Formula & Symmetry & System & Functional & Remark & Result \\
\hline
c-BAs & - & substitutional nickel impurity at the boron site, spin magnetic moments of 2 and 1 μB in charge states -1 and -2, respectively & HSE06 & - & transition level above valence band (-1/-2) 1.63 eV; transition level below conduction band (-1/-2) 0.20 eV \\
rutile SnO2 & P42/mnm & Y on Sn's site, charge +1, spin 1, about C2v symmetry, nucleus: Sn with 6 O at 1.99 to 2.16 Å, 2.16 Å from the atom with the most spin, mean of 2 alike & PBEsol on HSE06 geometries & not a gapped ground state in this method; the isotropic part lacks core polarization & isotropic ¹¹⁹Sn hyperfine coupling a 80.0 MHz; axial ¹¹⁹Sn hyperfine coupling b (A∥ = a + 2b) 1.96 MHz \\
amorphous 10:1:1 indium-gallium-zinc oxide & - & O atom (bonded to 2 In and 1 Ga; 3.86 Å from the defect) at an O vacancy holding one H (charge -1; as H on metal; the missing O was bonded to 4 In; nearest metals In at 1.7 Å, In at 1.9 Å, In at 2.6 Å, In at 2.6 Å and In at 4.0 Å) & HSE06 on r2SCAN geometries & such values missed their lab check; a learned potential made the glass; it may ionize in a larger cell; metals trap two of the electrons, and in HSE06 such forms are almost never as stable as charge +1 & quadrupole coupling C_Q of ¹⁷O 5.32 MHz \\
Al$_8$Mo$_3$ & C2/m & chlorine displaced off-center from the aluminum lattice site, Al(4i), nearest neighbor Al at 2.65 Å, β = 101° & r2SCAN + defect scattering theory & not checked against measurements; only the initial slope, as a whole at.% may add far less; may not be converged with the cell's size & residual resistivity in the dilute limit (averaged over directions) 14700 μΩ cm per at.%; residual resistivity in the dilute limit (along a) 11000 μΩ cm per at.%; residual resistivity in the dilute limit (along b) 21700 μΩ cm per at.%; residual resistivity in the dilute limit (along c) 12200 μΩ cm per at.% \\
Cl_O in amorphous Ga-Zn oxide (Ga:Zn = 5:1) & - & at an O site with original bond lengths of 1.81 and 1.92 Å (Ga–O) and 2.02 Å (Zn–O), E$_F$ at the CBM, relative to ½Cl$_2$ and ½O$_2$ & HISS & a learned potential made the glass; not checked against measurements; one site in one model; the ion has left its site, so it's more like an interstitial near a neutral vacancy; includes a lasting rearrangement of the glass & formation energy (charge -1) 3.06 eV \\
CuCl(110) & - & top Cu atom (originally bonded to 3 Cl) carrying 1 PMe3, 1.60 nm² cell & r2SCAN+rVV10 & the whole slab distorted, so it may not be the real surface & Bader charge of the Cu atom 0.48 e; total Bader charge of the ligands 0.28 e; outward displacement of the Cu atom 0.68 Å; length of the Cu atom's shortest bond to the surface 2.29 Å; number of the Cu atom's remaining bonds to the surface 3 \\
(V_O + 2F) defect near the interface of HfO$_2$ with the Ge(001) substrate & - & 0.4 Å inside the amorphous HfO$_2$ layer from interface 1, the top (001) Ge face & r²SCAN & one site in one model; shallow levels aren't counted; includes a wider rearrangement of the stack & stable charge across the gap of Ge 0.00 e \\
gaseous GaMe2(Me-amd) & - & name: (N,N'-dimethylacetamidinato)dimethylgallium & binary-encounter-Bethe (BEB) theory on Hartree-Fock orbitals with an ωB97M-V threshold & this method missed its lab check & peak total electron-impact ionization cross section 22.9 Å² \\
bulk FeF3 & R-3c & etch reaction FeF3(s) + Hacac(g) → FeF2(acac)(g) + HF(g) & rev-vdW-DF2//r2SCAN+rVV10 & only r2SCAN+rVV10 has a lab check's verdict & overall reaction energy per atom removed 1.37 eV \\
w-AlN & - & substitutional cobalt impurity at the aluminum site, charge 0, spin 2, about Cs symmetry, nucleus: Al with 4 N at 1.88 to 1.90 Å, 3.13 Å from the atom with the most spin, mean of 2 alike & DD-PBE0 on HSE06 geometries & - & quadrupole coupling eQVzz/h of ²⁷Al 1.57 MHz; net spin on the atom (in its Voronoi cell) 0.007 electrons \\
clean α-Al$_2$O$_3$(0001) & - & top Al atom (originally bonded to 3 O) carrying 3 Cl and 2 CO (the surface has 3 H on its O atoms), surface area of 1.37 nm² per cell & r2SCAN+rVV10 & a state may be metastable & outward displacement of the Al atom 1.99 Å \\
Al-site P at the coincidence interface of IrAl(110) on O-terminated α-quartz SiO$_2$(0001) & - & solute coverage 1 atom per 1.27 nm², 10:6 coincidence cell, 0° rotation, SiO$_2$ strained 1.4% and -0.6% & r²SCAN & this method missed its lab check; an idealized interface, with no sites tried inside the SiO2; the partner has distorted; the host has moments that may be an artifact; the conductor would break within itself first; the fracture surfaces are metastable; the bare oxygen-rich face may have a lower form & Rice-Wang change in the work of separation per solute atom (negative if embrittling) (solute on the IrAl fracture surface) -1.70 eV; change in the work of separation per area (solute on the IrAl fracture surface) -0.21 J/m² \\